| compound | symmetry | method | result |
|---|---|---|---|
| tetragonal Al1 Cu1 Fe1 Se4 | P4_122, No. 91 | DFT (r2SCAN) | mean atoms-in-molecules (AIM) basin volume for Cu 14.9 Å3; mean atoms-in-molecules (AIM) basin volume for Fe 10.6 Å3; mean atoms-in-molecules (AIM) basin volume for Al 5.4 Å3; mean atoms-in-molecules (AIM) basin volume for Se 26.8 Å3 |
| Tl2ZnBr8 | C2/m | hybrid DFT (HSE06) | theoretical E_g (direct) 2.29 eV; theoretical E_gap with SO coupling 2.19 eV; theoretical minimum direct band gap with spin-orbit coupling 2.19 eV |
| hexagonal Ba1 Sb1 | P-62m, No. 189 | r2SCAN+rVV10 | VB1–VB2 splitting 0.00 eV |
| monoclinic Ag3 Br3 Cl2 | Cm, No. 8 | r2SCAN+rVV10 | ħω_p 0.42 eV; rms Fermi velocity ⟨v_F²⟩^(1/2) 1.31 ×10⁵ m/s; resistivity–mean free path product (ρλ) 413 ×10⁻¹⁶ Ω m²; lowest free-carrier plasma energy 0.15 eV; maximum Drude plasma frequency 0.67 eV; ρ_0λ along the best axis 175 ×10⁻¹⁶ Ω m² |